DFT results

InAu2AsS4 (P1, no. 1)
functional: DFT (LDA)
computed minimum direct band gap: 1.341 eV

Mo2CuAl5 (P4/mmm)
functional: DFT (PBEsol)
atomic volume: 14.4 A^3/atom

Ag2SnS2Te (Imm2)
functional: PET-OMat-S (machine-learned potential)
lowest zone-center optical phonon frequency (negative if imaginary): 28.35 cm^-1

BeCdZn2S4 (R3m, no. 160), (0001)-plane biaxial strain: +1.5%
functional: DFT (r2SCAN)
atomic volume: 20.0 A^3/atom

In4NPAs2 (I-4, no. 82)
functional: DFT (r2SCAN)
cell parameter a: 5.796 Å
lattice constant c: 11.40 Å
density ρ: 5.670 g/cm³
average nearest-neighbour interatomic distance: 2.357 Å

CaHOF (R3m, no. 160), (0001)-plane biaxial strain: +0.8%
functional: SevenNet-l3i5 (machine-learned potential)
remark: without LO-TO splitting
highest-frequency Γ mode without LO–TO splitting: 3512 cm^-1

CaAuZn2 (R3m, no. 160)
functional: hybrid DFT (HSE06)
electronic density of states near the Fermi level (within about 0.2 eV): 0.399 states/eV per atom
average Fermi velocity: 8.358 10⁵ m/s

Ni2AgZn (P4/mmm, no. 123)
functional: vdW-DF3-opt2
electronic density of states near the Fermi level (within about 0.2 eV): 0.442 states/eV per atom
average Fermi velocity: 4.818 10⁵ m/s

InAlCl6 (C2, no. 5)
functional: BEEF-vdW
electron effective mass m*: 0.91 m_e

Fe3CoNi2 (P4/mmm, no. 123)
functional: HISS
remark: doubtful: the cell isn't fully relaxed
magnetic moment: 2.25 μB/atom

MgTaIrZn (F-43m, no. 216)
functional: optPBE-vdW
ΔHf: -0.35 eV per atom

TlBiF6 (R-3m, no. 166)
functional: G0W0+BSE
lowest direct exciton binding energy: 1.548 eV
first bright exciton energy EX: 3.727 eV
index of refraction n at a wavelength of 589 nm accounting for electron-hole attraction: 1.735

Ti3InN (Cmmm, no. 65)
functional: AM05
atomic volume: 14.9 A^3/atom

PtAuAg2 (P4mm, no. 99)
functional: DFT (PBEsol)
remark: without LO-TO splitting
highest-frequency Γ mode without LO–TO splitting: 182 cm^-1

Ba2Cu3O5 (Cmmm, no. 65)
functional: DFT (r2SCAN)
electronic density of states near the Fermi level (within about 0.4 eV): 0.263 states/eV per atom
Γ-point frequency of the computational cell's topmost phonon branch: 569.2 cm^-1

Sc3NiCu2 (Cmmm), at 6 GPa
functional: DFT (r2SCAN)
lowest zone-center optical phonon frequency (negative if imaginary): 46.68 cm^-1

Ti4Mg3 (P6/mmm), on the lattice of Ti4Al3
functional: SCAN
electronic density of states near the Fermi level (within about 0.2 eV): 1.322 states/eV per atom

CaLaPd (Cmcm, no. 63)
functional: DFT (r2SCAN)
atomic volume: 31.7 A^3/atom

hafnium trisulphide (HfS3) (P21/m, no. 11), +4.5% strain along the [010] axis, no transverse cell relaxation
functional: rVV10
lowest zone-center optical phonon frequency (negative if imaginary): 65.33 cm^-1

CaLaIn4 (Imm2, no. 44), uniaxial [100] strain of -2%
functional: BEEF-vdW
atomic volume: 28.9 A^3/atom

La4Sc4SeS (C2/m, no. 12)
functional: hybrid DFT (HSE06)
ΔHf: -0.58 eV per atom

Cu2MgSiSeSTe2 (Cm, no. 8)
functional: DFT (PBEsol)
remark: doubtful
direction-averaged hole mass mh (harmonic mean): 0.328 m_e

Y4AlGa3O12 (P-1, no. 2)
functional: MACE-MPA-0+D3(BJ) (machine-learned potential)
atomic volume: 11.0 A^3/atom

WNi2Cu (P4/mmm, no. 123)
functional: MACE-MPA-0 (machine-learned potential)
lowest zone-center optical phonon frequency (negative if imaginary): 107.8 cm^-1